1. tetragonal Ba₂Pt₃AuGe₄ (No. 115): DFT (r2SCAN) barium electric field gradient (Vzz) 1.31 ×10²¹ V/m², EFG asymmetry parameter η at the Ba site 0.58, abs(CQ) for Ba 7.48 MHz, highest ν_NQR(Ba) 3.94 MHz
2. tetragonal Ba₂Sc₂Sb₂P (No. 139): r2SCAN+rVV10 phosphorus electric field gradient (Vzz) 2.47 ×10²¹ V/m², EFG asymmetry parameter η at the P site 0.00
3. trigonal CuTa₂S₄ (No. 156): r2SCAN+rVV10 copper electric field gradient (Vzz) -4.34 ×10²¹ V/m², EFG asymmetry parameter η at the Cu site 0.00, abs(CQ) for Cu 23.1 MHz, highest ν_NQR(Cu) 11.5 MHz
4. triclinic RbBr₆Cl (No. 1): r2SCAN+rVV10 rubidium electric field gradient (Vzz) 1.41 ×10²¹ V/m², EFG asymmetry parameter η at the Rb site 0.67, abs(CQ) for Rb 4.54 MHz, highest ν_NQR(Rb) 2.43 MHz, chlorine electric field gradient (Vzz) -17.6 ×10²¹ V/m², EFG asymmetry parameter η at the Cl site 0.94